Computed values

the aqueous conversion of [Fe(C4H5NO4)(H2O)3]⁺ (octahedral, sextet, ligand bound by 1 amine N and 2 carboxyl O) to [Fe(C4H6NO4)(OH)(H2O)2]⁺ (octahedral, sextet, ligand bound by 1 amine N and 2 carboxyl O, protonated at carboxyl O) (balanced by liquid water; ligand, in any protonation state: L-aspartate) was studied in PBE0-D3(BJ)/SMD//B3LYP-D4 with no outer waters (remark: not checked against measurements), where its standard Gibbs free energy change at 25 °C equals 13.5 kJ mol⁻¹.

the aqueous conversion of [Al(C7H4O3)(H2O)4]⁺ (octahedral, singlet, ligand bound by 1 carboxyl O and 1 phenolic O) to [Al(C7H5O3)(OH)(H2O)3]⁺ (octahedral, singlet, ligand bound by 1 carboxyl O and 1 phenolic O, protonated at carboxyl O) (balanced by liquid water; ligand, in any protonation state: salicylate) was studied in r2SCAN-D4/SMD//B3LYP-D4 with no outer waters (remark: not checked against measurements), where its standard Gibbs free energy change at 25 °C equals 15.5 kJ mol⁻¹.

the aqueous conversion of [Hf(C4H3O6)(OH)2(H2O)]⁻ (distorted octahedral, singlet, ligand bound by 1 alcohol O and 2 carboxyl O, protonated at alcohol O) to [Hf(C4H4O6)(OH)3]⁻ (octahedral, singlet, ligand bound by 1 alcohol OH and 2 carboxyl O, protonated at alcohol O and coordinated alcohol O) (balanced by liquid water; ligand, in any protonation state: L-tartrate) was studied in LC-ωPBE-D3(BJ)/SMD//B3LYP-D4 with no outer waters (remark: not checked against measurements), where its standard Gibbs free energy change at 25 °C equals 4.8 kJ mol⁻¹.

the aqueous conversion of [Ru(C6H4O2)(H2O)4]⁺ (octahedral, doublet, ligand bound by 2 phenolic O) to [Ru(C6H5O2)(OH)(H2O)3]⁺ (octahedral, doublet, ligand bound by 1 phenolic O and 1 phenolic OH, protonated at coordinated phenolic O) (balanced by liquid water; ligand, in any protonation state: catecholate) was studied in ωB97M-V/SMD//B3LYP-D4 with 12 explicit outer waters and a learned potential's vibrations (remark: not checked against measurements; unsure by about 10 kJ/mol), where its standard Gibbs free energy change at 25 °C equals 21.0 kJ mol⁻¹.